Computed values

When CoNiPdPt (I-4m2) is calculated with r²SCAN, the interband ε2 (3 eV) is 11 and the interband ε2 (5 eV) is 5.3.
When C40H26Br2 (C2) is calculated with r2SCAN+rVV10, the bulk modulus is 11 GPa.